Computed values

aluminum (Al) (#229); MACE-MPA-0 (machine-learned potential); energy relative to the fcc structure: 87.39 meV/atom
hcp lithium (#194); PBE (remark: doubtful: it includes the strain energy of another functional's geometry); energy relative to the fcc structure: 0.41 meV/atom
body-centered cubic platinum; revPBE (remark: doubtful: it includes the strain energy of another functional's geometry); energy relative to the fcc structure: 101.5 meV/atom
Ag (Im-3m); WC (remark: doubtful: it includes the strain energy of another functional's geometry); energy relative to the fcc structure: 46.75 meV/atom
gold (Au) (#229); EAM (force field); energy relative to the fcc structure: 60.78 meV/atom
nickel (Ni) (#229); r²SCAN (remark: doubtful: it includes the strain energy of another functional's geometry); energy relative to the fcc structure: 119.2 meV/atom
iridium (Ir) (#229); AM05 (remark: doubtful: it includes the strain energy of another functional's geometry); energy relative to the fcc structure: 696.0 meV/atom
beta-titanium; PET-OMat-S (machine-learned potential); energy relative to the fcc structure: 54.25 meV/atom
hexagonal close-packed ruthenium; GFN1-xTB (tight binding); energy relative to the fcc structure: -24.77 meV/atom
hcp niobium; r²SCAN (remark: doubtful: it includes the strain energy of another functional's geometry); energy relative to the fcc structure: -15.69 meV/atom